First-principles data

[r2SCAN-D4//ωB97X-D3(BJ)] gas-phase dissociative electron attachment e⁻ + GaMe(SMe) → GaMe + SMe⁻ (remark: not checked against measurements): thermochemical threshold energy at 0 K = 0.29 eV
[B2GP-PLYP-D3(BJ)//ωB97X-D3(BJ)] gas-phase electron-impact dissociative ionization TaCl + e⁻ → Ta⁺ + Cl + 2e⁻ (remark: not checked against measurements; includes a large, rough spin-orbit shift; a ground state's spin is unsure; spin-contaminated; an atom's spin-orbit lowering may be too small): thermochemical threshold energy at 0 K = 11.87 eV
[B2GP-PLYP-D3(BJ)//ωB97X-D3(BJ)] H atom elimination from OsH2 upon gas-phase electron capture to leave the OsH⁻ anion (remark: not checked against measurements; a ground state's spin is unsure; spin-contaminated): thermochemical threshold energy at 0 K = 1.96 eV
[r2SCAN-D4//ωB97X-D3(BJ)] F atom elimination from IF2 upon gas-phase electron capture to leave the IF⁻ anion (remark: not checked against measurements): thermochemical threshold energy at 0 K = 0.05 eV
[ωB97M-V//ωB97X-D3(BJ)] the gas-phase dissociative ionization e⁻ + Mo(NtBu) → Mo + NtBu⁺ (rearranged) + 2 e⁻ (remark: not checked against measurements; unsure, as CCSD(T) disagrees; a ground state's spin is unsure): thermochemical threshold energy at 0 K = 9.34 eV
[B2GP-PLYP-D3(BJ)//ωB97X-D3(BJ)] gas-phase ion-pair formation e⁻ + CuCp(OH) → CuCp⁺ + OH⁻ + e⁻ (remark: not checked against measurements; the double hybrid and the other functionals disagree): thermochemical threshold energy at 0 K = 8.02 eV
[PBE0-D3(BJ)//ωB97X-D3(BJ)] the gas-phase dissociative electron attachment e⁻ + SiH2Et → SiHEt + H⁻ (remark: not checked against measurements): thermochemical threshold energy at 0 K = 2.35 eV
[B2GP-PLYP-D3(BJ)//ωB97X-D3(BJ)] gas-phase ion-pair formation e⁻ + WPhCl5 → WCl5⁻ + Ph⁺ + e⁻ (remark: not checked against measurements): thermochemical threshold energy at 0 K = 6.72 eV
[PBE0-D3(BJ)//ωB97X-D3(BJ)] gas-phase dissociative electron attachment e⁻ + TeH(iPr) → Te(iPr)⁻ + H (remark: not checked against measurements): thermochemical threshold energy at 0 K = 0.95 eV
[r2SCAN-D4//ωB97X-D3(BJ)] gas-phase dissociative electron attachment e⁻ + SiMe(NMe2)3 → Si(NMe2)3⁻ + CH3 (remark: not checked against measurements): thermochemical threshold energy at 0 K = 2.69 eV
[B2GP-PLYP-D3(BJ)//ωB97X-D3(BJ)] gas-phase ion-pair formation e⁻ + Ru(CO)3(py) → Ru(CO)3⁻ + pyridine⁺ + e⁻, py: pyridine (remark: not checked against measurements): thermochemical threshold energy at 0 K = 8.97 eV
[CCSD(T)//ωB97X-D3(BJ)] the gas-phase dissociative ionization e⁻ + SiEtF2 → SiF2 + C2H5⁺ + 2 e⁻ (remark: not checked against measurements): thermochemical threshold energy at 0 K = 9.69 eV